Cd substituting for Sn in Rh3Sn (space group I4/mmm) (1 in 8) was studied in r2SCAN meta-GGA, where its cell parameter a equals 3.990 Å, its lattice constant c equals 7.608 Å, its average distance from the dopant site to its 12 nearest neighbors equals 2.790 Å and its relative change in volume per atom equals -0.117 %.

Within r2SCAN meta-GGA, Mn substituting for Ag in AgInSe2 (space group R-3m) (14.3% Mn) is found to have a cell parameter a of 3.971 Å, a lattice constant c of 19.74 Å, an average distance from the dopant site to its 6 nearest neighbors of 2.772 Å and a relative change in volume per atom of -0.436 %.

A silicon-for-antimony substitution (4-fold site) in LaCuPdSb₂ (space group Cmme) (sublattice concentration 1/12) was studied in r2SCAN meta-GGA, where its cell parameter a equals 6.517 Å, its b-axis lattice constant equals 6.526 Å, its lattice constant c equals 10.34 Å, its average distance from the dopant site to its 4 nearest neighbors equals 2.416 Å and its relative change in volume per atom equals -1.874 %.

Within r2SCAN meta-GGA, an arsenic-for-oxygen substitution in LaGaOS₂ (space group Pbcm) (sublattice concentration 1/8) is found to have a cell parameter a of 5.762 Å, a b-axis lattice constant of 11.57 Å, a lattice constant c of 5.814 Å, an average distance from the dopant site to its 2 nearest neighbors of 2.329 Å and a relative change in volume per atom of 4.343 %.

Within r2SCAN meta-GGA, MgHg₄S₄Se (space group Imm2) is found to have a cell parameter a of 4.204 Å, a b-axis lattice constant of 4.205 Å, a lattice constant c of 29.46 Å, a calculated density of 6.593 g/cm³, an average distance from each atom to its closest neighbor of 2.548 Å and an average nearest-neighbor distance around Mg (CN = 4) of 2.460 Å.

Within HSE06 hybrid DFT, CaAl₂Te₄ (space group I422) is found to have a cell parameter a of 8.147 Å, a lattice constant c of 6.677 Å, a calculated density of 4.529 g/cm³, an average distance from each atom to its closest neighbor of 2.742 Å and a minimum interatomic distance of 2.626 Å.

W substituting for Ba in NiAs-type BaO (space group P63/mmc) (1 in 18) was studied in r2SCAN meta-GGA, where its cell parameter a equals 3.753 Å, its lattice constant c equals 6.526 Å, its average distance from the dopant site to its 6 nearest neighbors equals 2.175 Å and its relative change in volume per atom equals -3.129 %.

A bismuth-for-tungsten substitution (site 3 of 3) in HfW₃N₂ (space group P4mm) (dopant: Bi, 4.17%) was studied in r2SCAN meta-GGA, where its cell parameter a equals 3.137 Å, its lattice constant c equals 7.827 Å and its relative change in volume per atom equals 2.121 %.

NbSiC₂ (space group Pmn2₁) was studied in r2SCAN meta-GGA, where its cell parameter a equals 3.184 Å, its b-axis lattice constant equals 6.820 Å and its lattice constant c equals 4.488 Å.

Within DFT (PBEsol), Mo substituting for Cr in LaCr2Si2C (space group P4/mmm) (1 in 8) is found to have a cell parameter a of 4.001 Å, a lattice constant c of 5.391 Å, an average distance from the dopant site to its 2 nearest neighbors of 2.071 Å and a relative change in volume per atom of 1.872 %.

A cobalt-for-magnesium substitution in normal spinel magnesium aluminate (sublattice concentration 1/8) was studied in r2SCAN meta-GGA, where its cell parameter a equals 8.086 Å, its average distance from the dopant site to its 4 nearest neighbors equals 1.951 Å and its relative change in volume per atom equals 0.043 %.

A thallium-for-cadmium substitution in MgCdHg₂Se₄ (space group I-42m) (sublattice concentration 1/4) was studied in r2SCAN meta-GGA, where its cell parameter a equals 6.156 Å, its lattice constant c equals 12.21 Å, its average distance from the dopant site to its 4 nearest neighbors equals 2.822 Å and its relative change in volume per atom equals 1.462 %.

CaZnO₂ (space group Pnma) was studied in HSE06 hybrid DFT, where its cell parameter a equals 5.604 Å, its b-axis lattice constant equals 3.189 Å, its lattice constant c equals 10.74 Å, its calculated density equals 4.757 g/cm³, its average distance from each atom to its closest neighbor equals 2.068 Å and its minimum interatomic distance equals 1.949 Å.

An arsenic-for-gallium substitution in spinel zinc gallate (sublattice concentration 1/8) was studied in HSE06 hybrid DFT, where its cell parameter a equals 8.403 Å, its average distance from the dopant site to its 6 nearest neighbors equals 2.118 Å and its relative change in volume per atom equals 2.428 %.

Within r2SCAN meta-GGA, FeIrB (space group Fdd2) is found to have a cell parameter a of 8.592 Å, a b-axis lattice constant of 9.990 Å and a lattice constant c of 6.525 Å.

Sc₆Ga₂N (space group Fm-3m) was studied in r2SCAN meta-GGA, where its cell parameter a equals 8.775 Å.

Within r2SCAN meta-GGA, a bismuth-for-vanadium substitution in CV₂ (space group P-3m1) (sublattice concentration 1/18) is found to have a cell parameter a of 2.901 Å, a lattice constant c of 4.609 Å, an average distance from the dopant site to its 3 nearest neighbors of 2.381 Å and a relative change in volume per atom of 4.153 %.

LuBiO₄ (space group P2/c) was studied in r2SCAN meta-GGA, where its cell parameter a equals 5.183 Å, its b-axis lattice constant equals 5.412 Å, its lattice constant c equals 5.405 Å, its calculated density equals 9.820 g/cm³, its average distance from each atom to its closest neighbor equals 2.085 Å and its angle between the a and c axes of the conventional cell equals 92.12 °.

Within r2SCAN meta-GGA, a palladium-for-platinum substitution in NbMo₅Pt₂ (space group P-4m2) (sublattice concentration 1/8) is found to have a cell parameter a of 5.009 Å, a lattice constant c of 5.024 Å, an average distance from the dopant site to its 12 nearest neighbors of 2.799 Å and a relative change in volume per atom of -0.084 %.

Within r2SCAN meta-GGA, MgRhCuSn (space group F-43m) is found to have a cell parameter a of 6.308 Å, a calculated density of 8.190 g/cm³, an average distance from each atom to its closest neighbor of 2.731 Å and a minimum interatomic distance of 2.731 Å.

Sc₄InC₂S (space group P-6m2) was studied in r2SCAN meta-GGA, where its cell parameter a equals 3.398 Å, its lattice constant c equals 13.63 Å, its calculated density equals 4.272 g/cm³, its average distance from each atom to its closest neighbor equals 2.469 Å and its minimum interatomic distance equals 2.301 Å.

strontium phosphide (space group P-3m1) was studied in DFT (PBEsol), where its cell parameter a equals 5.084 Å, its lattice constant c equals 6.577 Å, its calculated density equals 3.663 g/cm³, its average distance from each atom to its closest neighbor equals 3.056 Å and its minimum interatomic distance equals 3.005 Å. Experiment gives Sr3P2 (phase not stated) a density of 2.68 g/cm³.

Ga8Se3S5 (space group P3m1) was studied in HSE06+D3, where its cell parameter a equals 3.646 Å and its lattice constant c equals 32.06 Å.

A nitrogen-for-oxygen substitution in LaZrSbO₆ (space group P312) (dopant: N, 16.7%) was studied in HSE06 hybrid DFT, where its cell parameter a equals 5.480 Å, its lattice constant c equals 5.174 Å, its average distance from the dopant site to its 2 nearest neighbors equals 2.141 Å and its relative change in volume per atom equals 2.483 %.

Within DFT (PBEsol), a silver-for-nickel substitution (site 3 of 5) in HfNi₁₂Al₃ (space group P4/mmm) (dopant: Ag, 8.33%) is found to have a cell parameter a of 3.644 Å, a lattice constant c of 14.09 Å, an average distance from the dopant site to its 12 nearest neighbors of 2.590 Å and a relative change in volume per atom of 3.574 %.

Within r2SCAN meta-GGA, Hf₂TaAu (space group P4/mmm) is found to have a cell parameter a of 3.299 Å, a lattice constant c of 7.228 Å, a calculated density of 15.52 g/cm³, an average distance from each atom to its closest neighbor of 2.945 Å and a minimum interatomic distance of 2.940 Å.

Within r2SCAN meta-GGA, Ga substituting for Al in τ-MnAl (space group P4/mmm) (1 in 16) (remark: doubtful: the k-mesh, or the interpolation on it, may be too coarse) is found to have a cell parameter a of 2.724 Å and a lattice constant c of 3.593 Å.

Within r2SCAN meta-GGA, Ti4Fe3Ir (space group P4/mmm) (remark: doubtful) is found to have a cell parameter a of 2.997 Å, a lattice constant c of 12.12 Å, a calculated density of 8.408 g/cm³, an average distance from each atom to its closest neighbor of 2.573 Å and an average nearest-neighbor distance around Ir (CN = 14) of 2.826 Å.

Within r2SCAN meta-GGA, a carbon-for-oxygen substitution in Sc₆Al₂O (space group Fm-3m) (sublattice concentration 1/4) is found to have a cell parameter a of 8.862 Å, an average distance from the dopant site to its 6 nearest neighbors of 2.201 Å and a relative change in volume per atom of 1.121 %.

Within r2SCAN meta-GGA, Cd substituting for In in InGa2AlAs4 (space group Pmm2) (1 in 4) is found to have a cell parameter a of 4.058 Å, a b-axis lattice constant of 8.109 Å, a lattice constant c of 11.71 Å, an average distance from the dopant site to its 4 nearest neighbors of 2.618 Å and a relative change in volume per atom of -0.207 %.

Within r2SCAN meta-GGA, a copper-for-tin substitution in chalcopyrite-type zinc tin antimonide (sublattice concentration 1/8) is found to have a cell parameter a of 6.278 Å, a lattice constant c of 12.47 Å, an average distance from the dopant site to its 4 nearest neighbors of 2.546 Å and a relative change in volume per atom of -2.667 %.

Ta substituting for Hf in tetragonal SrHfO3 (space group I4/mcm) (25% Ta) was studied in r2SCAN meta-GGA, where its cell parameter a equals 5.735 Å, its lattice constant c equals 8.233 Å and its relative change in volume per atom equals -1.016 %.